Within r²SCAN, Ru2Ge (Pnma) is found to have an atomic volume of 13.8 Å³/atom.